DFT results

When SnGe$_{5}$ (P3m1, #156) (at a pressure of 3 GPa) is calculated with MS-B86bl, the mean atomic volume is 24.0 Å³ per atom.
When ordered Sn$_{0.125}$Si$_{0.875}$ (Cm, #8) (+0.8% equibiaxial strain in (001)) is calculated with SCAN, the calculated bandgap energy is 0.49 eV.
We ran PET-MAD-S 1.6 (machine-learned potential) on RuZr$_{3}$ (Immm, #71) and found that its arithmetic mean of the Voigt and Reuss shear moduli is 52.99 GPa, its modulus of elasticity (Hill average) is 135.9 GPa, its polycrystalline Poisson's ratio ν (Hill average) is 0.282, its polycrystalline longitudinal sound velocity is 4.756 km/s, its transverse wave speed c$_{T}$ in a polycrystalline solid is 2.621 km/s and its Debye temperature from elastic constants is 319.5 K.
When ordered AlP$_{0.8}$As$_{0.2}$ (I-4m2, #119) is calculated with GFN1-xTB (tight binding) (remark: without LO-TO splitting), the highest optical phonon frequency at Γ is 424 cm^-1.
We ran PBEsol on CdMg$_{2}$Be$_{3}$Se$_{6}$ (C2, #5) and found that its polycrystalline longitudinal sound velocity is 4.749 km/s, its transverse wave speed c$_{T}$ in a polycrystalline solid is 2.470 km/s and its Debye temperature from elastic constants is 296.3 K.
We ran r2SCAN on AuPd$_{2}$ (C2/c, #15) and found that its DOS within ~0.2 eV of E$_{F}$ is 1.612 states/eV per atom, its Drude plasma energy ħω_p averaged over directions is 4.560 eV, its orientation-averaged ρλ product is 8.275 10⁻¹⁶ Ω m² and its structural energy difference relative to the I4/mmm form is 21.90 meV/atom.
When NaCl-type CsI is calculated with HSE06, the calculated lowest direct bandgap is 4.815 eV. Experimentally, CsI (CsCl type, Pm-3m) has a band gap of 6.1 eV (mostly low-temperature values).
When Zn$_{4}$CdMgSe$_{4}$STe (P1, #1) is calculated with PET-OMAD-S+D3(BJ) (machine-learned potential), the mean atomic volume is 23.4 Å³ per atom.